Simulation summary

Formula, Theory, Remark, Decadic logarithm of k∞ in s⁻¹ at a temperature of 200 °C, Decadic logarithm of k∞ in s⁻¹ at a temperature of 300 °C, Decadic logarithm of k∞ in s⁻¹ at a temperature of 400 °C
the gas-phase reaction GaH2(OiPr) → GaH2(OH) + propene, transition-state theory on PBE0-D3(BJ), not checked against measurements, -14.1, -9.2, -5.7